| compound | symmetry | functional | calculated energy band gap [eV] |
|---|---|---|---|
| ordered Sn₀.₂Ge₀.₁Si₀.₇ | Imm2 | DFT (LDA) | 0.00 |
| ordered Sn₀.₅Si₀.₅TiO₄ | Cmm2 | DFT-PBEsol | 1.64 |